Computed values

Crystal & Space group & Theory & Result \\
\hline
BiAsPoO2 & P21/c, no. 14 & r²SCAN+rVV10 & volumetric mass density 7.97 g/cm^3; E_coh per atom 3.57 eV atom⁻¹ \\
V3Cs5F11 & C2/m, no. 12 & r²SCAN+U & largest site-resolved magnetic moment 2.21 Bohr magnetons; spontaneous magnetization 0.00 T; energy gain of the FM state over the most stable alternative spin configuration -77.5 meV per magnetic atom \\